First-principles data

[r2SCAN] orthorhombic CaLaNi2C4 [#38]: mean atomic volume = 13.2 Å3/atom
[PBE] IrBe3 [Pm-3n]: mean atomic volume = 10.0 Å3/atom